Simulation summary

Crystal  Symmetry  Method  Result
Lu3Ni5O12  Ia-3d  r²SCAN+U  shortest Ni–O distance 1.84 Å; shortest Lu–O distance 2.29 Å
Sr2NiScPO3  P4/nmm  DFT (r2SCAN)  elastic modulus c11 190 GPa; elastic modulus c12 82.4 GPa; elastic modulus c13 63.4 GPa; elastic modulus c33 141 GPa; elastic modulus c44 53.8 GPa; elastic modulus c66 68.9 GPa